DFT results

* Cd4Zn2Se3Te3 in Cm, -1.2% uniaxial strain parallel to [010]: PBE conduction-band effective mass 0.06 m₀
* ordered Ga0.5Al0.5N in P3m1: r²SCAN conduction-band effective mass 0.24 m₀
* Al2Ga2P3As in Pm, under 1.5 GPa: PBEsol (remark: doubtful) conduction-band effective mass 0.30 m₀
* H4MnO2Br2 in C2/m, +3% uniaxial strain along [010], other dimensions held: PBEsol (remark: not the ground state; doubtful) conduction-band effective mass 1.98 m₀
* pre-perovskite lead titanium oxide in I4/m, under biaxial strain of +3% in the (001) plane: PBEsol conduction-band effective mass 1.06 m₀
* lead zirconate titanate 50/50 (Pb2ZrTiO6) in R3m, under biaxial strain of -0.8% in the (0001) plane: PBEsol conduction-band effective mass 1.13 m₀
* KLiTa2O6 in Pmm2: PBEsol conduction-band effective mass 0.47 m₀
* GaScO3 in R3m: PBEsol conduction-band effective mass 0.28 m₀
* HfGeO4 in I41/a, +4.5% shear strain between [100] and [001]: optB88-vdW (remark: doubtful) conduction-band effective mass 0.75 m₀
* calcite-type strontium carbonate in R-3c, +3% uniaxial strain parallel to [1-100]: r²SCAN conduction-band effective mass 0.66 m₀
* Ba2ZnS3 in Pnma, under biaxial strain of -1.5% in the (001) plane: PBE conduction-band effective mass 0.56 m₀
* Cd3ZnTe2Se2 in Cmm2: PBEsol conduction-band effective mass 0.04 m₀
* zinc aluminum sulfide (ZnAl2S4) in Fd-3m: WC conduction-band effective mass 0.42 m₀
* BiSbI6, nanosheet: PBE conduction-band effective mass 0.51 m₀
* ordered Sc0.5Al0.5N in P4/mmm, under biaxial strain of +0.8% in the (110) plane: WC conduction-band effective mass 0.21 m₀
* ordered TlCl0.5Br0.5 in P4mm: PBE (remark: doubtful) conduction-band effective mass 0.23 m₀